| Formula | Symmetry | System | Functional | Surface energy σ [J/m2] |
|---|---|---|---|---|
| monoclinic YSc$_2$In$_3$Te$_6$ | C2/m, No. 12 | (131) face, terminated by 2 Te over YSc$_2$In$_3$Te$_2$ | r2SCAN+rVV10 | 0.4 |
| V2P | Pnma | (210) surface, ending in P over V | r²SCAN | 1.9 |
| NiAs-type IrSn | P63/mmc | (10-11) surface, ending in half a plane of Ir over Sn | r²SCAN | 1.6 |
| skutterudite iridium triphosphide | Im$\bar{3}$, No. 204 | (100) face, terminated by half a plane of P over P and Ir | r²SCAN | 1.6 |
| monoclinic FeIn$_3$Ti$_2$O$_{10}$ | P2$_1$, No. 4 | (101) face, terminated by O over O and TiO$_2$ | r2SCAN+U | 1.1 |
| rhombohedral PbSnTe$_2$ | R$\bar{3}$m, No. 166 | (10$\bar{1}$1) face, terminated by half a plane of Pb over Te | r2SCAN+rVV10 | 0.4 |
| La4Se3S | Cmmm | (201) surface, ending in La over La2Se3S | r2SCAN+rVV10 | 0.8 |
| BaBi2O5 | Cmcm | (021) surface, ending in O over Ba | r²SCAN | 0.7 |
| beta-copper(II) orthovanadate | - | (010) face, terminated by O (out of CuO) over Cu (out of CuO), O, V, CuO$_4$, V, O and CuO | r²SCAN | 0.9 |
| tetragonal Y$_3$HfRh$_4$ | P4/mmm, No. 123 | (100) face, terminated by half a plane of Rh over Y$_3$Hf | r²SCAN | 1.8 |
| cubic La$_4$Os$_6$O$_{19}$ | I23, No. 197 | (100) face, terminated by 2 O over O | r²SCAN | 1.5 |
| Ba2Bi2O2Se3 | C2/m | (001) surface, ending in half a plane of Se over Bi, Se and O | r2SCAN+rVV10 | 0.6 |